First-principles data

We ran SCAN on trigonal HgIInTe in #156 (biaxially strained by +0.8% in the (0001) plane) and found that its electron effective mass is 0.13 mₑ.